Computed values

formula  space group  method  remark  theoretical electronic band gap [eV]
strontium bismuth antimonide Sr5Bi2Sb2  Cmce  HSE06  -  0.31
La2Po2O7  Fd-3m  r2SCAN+rVV10  -  2.10
nickel silver germanide Ni45Ag14Ge16  P-3  r2SCAN  -  0.00
Rb6Cu3MnTa2Se4S8  Fddd  HSE06  -  1.29
silver tantalum selenide Ag3TaSe4  P-43m  HSE06  -  2.50
zinc gallium aluminum oxide Zn4Ga3Al5O16  P2  HSE06  -  5.31
BiSiAsO6  P312  r2SCAN  -  3.69
magnesium vanadium sulfide Mg3VS4  Cmmm  HSE06  -  2.89
CuGaGe2N4  I-4  DD-RSH-CAM with spin-orbit coupling  -  2.21
barium vanadium selenide Ba3VSe5  Pnma  HSE06  -  1.79
SrCaInTaO6  Pc  HSE06  -  5.72
CrW2O9  P-1  r2SCAN+rVV10  -  2.37
titanium silicide Ti3Si  P63/mmc  r2SCAN  -  0.00
Ag3(SO4)4  I-42d  HSE06  -  1.09
calcium gold fluoride CaAu2F12  P-4m2  HSE06  -  3.79
scandium zirconium cobalt silicide ScZrCo2Si2  Pmc21  r2SCAN  -  0.00
Ba4Fe3Cr(SO4)8  P-1  r2SCAN+U  -  1.88
(NO2)8(ClF6)(PF6)7  Cmmm  HSE06+D3  -  3.67
cobalt aluminum nitride CoAl32N31  P-43m  HSE06  -  2.18
Pt3GeO8  C2/m  an optimally tuned hybrid with spin-orbit coupling  -  1.85
Na4Li11Sr8CuSi8O32  I-4  HSE06  -  4.08
Si9O4N7  P21  r2SCAN  -  1.74
ordered Zr0.125Ti0.875O2  C2/m  HSE06  -  3.69
Ca2B2S5  C2/c  HSE06  -  3.72
Ag4TeO5  C2/c  an optimally tuned hybrid with spin-orbit coupling  -  1.91
Li12Hf5TiN12  P1  r2SCANh  -  2.57
normal spinel Mg2SnO4  Fd-3m  G0W0 with spin-orbit coupling  -  4.76
Ba5SrMg2Si4O16  P2  DD-RSH-CAM with spin-orbit coupling  -  8.40
LaMoB4  Pbam  DD-RSH-CAM with spin-orbit coupling  -  0.33
Pm2SeO6  P21/c  HSE06  4f levels left out  4.83
LuY3Cu4Mg12S20  Pmm2  HSE06  -  2.51
Cu5AuGa2Al4O12  P2/m  HSE06  -  2.89